Simulation summary

When a (111) slab of intermetallic Pd2MnIn (Fm-3m) is calculated with RPBE, the adsorption energy of O by RPBE is 0.54 eV, the adsorption energy of CO by RPBE is -0.91 eV and the adsorption energy of O less that of CO by RPBE is 1.46 eV.
When the (100) surface of LuNi4Sn (F-43m) is calculated with RPBE, the adsorption energy of O by RPBE is -0.52 eV.
When a (011) slab of intermetallic La3Rh2Cu2Zn4 (Immm) is calculated with RPBE, the adsorption energy of O by RPBE is -1.57 eV.
When a (111) slab of L12 Ir3Sc (Pm-3m) is calculated with RPBE, the adsorption energy of O by RPBE is -0.26 eV and the adsorption energy of N less that of O by RPBE is -0.78 eV.
When a (001) slab of intermetallic Ba2PtAg (Amm2) is calculated with RPBE, the adsorption energy of O by RPBE is -0.74 eV.
When a (100) slab of cesium sodium palladium arsenide CsNaPd4As4 (Amm2) is calculated with RPBE, the adsorption energy of O by RPBE is 0.37 eV.
When a (0001) slab of intermetallic PdPtCu (P3m1) is calculated with RPBE, the adsorption energy of O by RPBE is 1.69 eV, the adsorption energy of OH by RPBE is 1.13 eV and the adsorption energy of O less that of OH by RPBE is 0.56 eV.
We ran RPBE on a (210) slab of nickel platinum germanide NiPtGe (Pnma) and found that its adsorption energy of O by RPBE is 1.12 eV.
When the (112) surface of HfPd2Zn (I4/mmm) is calculated with RPBE, the adsorption energy of O by RPBE is -1.15 eV.
When the (201) surface of Zr2Pt2In (P4/mbm) is calculated with RPBE, the adsorption energy of O by RPBE is -1.54 eV.
We ran RPBE on a (001) slab of cerium iron germanide CeFe2Ge2 (I4/mmm) and found that its adsorption energy of O by RPBE is -1.46 eV.
When a (001) slab of neodymium rhodium gold silicide Nd2Rh2AuSi3 (Amm2) is calculated with RPBE, the adsorption energy of O by RPBE is -0.97 eV.
We ran RPBE on a (101) slab of neodymium nickel antimonide NdNi2Sb2 (P4/nmm) and found that its adsorption energy of O by RPBE is -1.59 eV.
When the (111) surface of Co5Ir3P4 (P-43m) is calculated with RPBE, the adsorption energy of O by RPBE is 0.71 eV.